Within hybrid DFT (HSE06), a substitutional vanadium impurity at the hafnium site in monoclinic hafnia (charge +2, spin 1/2, about C1 symmetry, nucleus: O with 3 Hf at 2.05 to 2.14 Å, 2.55 Å from the atom with the most spin) (remark: a lower, rearranged state exists) is found to have a ¹⁷O principal hyperfine coupling constant (smallest in magnitude) of 1.23 MHz, a ¹⁷O HFC principal value Aii (second largest in magnitude) of 1.69 MHz, a principal component of A(¹⁷O) with the largest absolute value of -55.5 MHz and a core-polarization contribution to the ¹⁷O isotropic hyperfine coupling constant of 16.1 MHz.